Calculated properties

Q: What does hybrid DFT (HSE06) give for tetragonal OsAgO4 (space group I-4, No. 82) (remark: doubtful)?
A: The calculated band gap is 0.27 eV.